Computed values

| Crystal | Space group | System | Functional | Remark | Result |
|---|---|---|---|---|---|
| MgZnO₂ (space group 26, Pmc2₁) with an Al concentration of 6.6×10²⁰ cm⁻³ on Mg sites (3.12% of them) | - | ordered alloy, periodic dopants in charge state q = 0, undoped lattice parameters from r2SCAN, w/o SOC | TASK on r²SCAN geometries | not checked against measurements | ratio of free-electron concentration to dopant concentration 1 |
| HfC (hafnium(IV) carbide) | No. 225 | palladium diffusion by exchange with a vacancy, at a C lattice site with a paired C vacancy, rich limits bounded by the pure elements or by spontaneously forming vacancies, no competing compounds included | RPBE on r²SCAN geometries | the same calculation in r2SCAN missed its lab check; diffusion in real samples may be far faster | Q with thermal equilibrium vacancies (Hf-rich limit) 3.22 eV; Q with thermal equilibrium vacancies (C-rich limit) 4.34 eV |